- Mg2OS (space group Pmmn): r²SCAN total magnetic moment per atom 0.00 Bohr magnetons per atom
- BaAg$_{2}$SiSe$_{4}$ (space group Ama2, #40): r2SCAN+rVV10 atomic volume 26.6 Å³ per atom
- SrTa2Ru3 (space group P4/mmm): r²SCAN mass density 11.49 g/cm³, cohesive energy of the solid 6.32 eV/atom, DOS at the Fermi level 0.44 per eV per atom
- Ti4C3F (space group P63/mmc): r²SCAN calculated energy gap 0.00 eV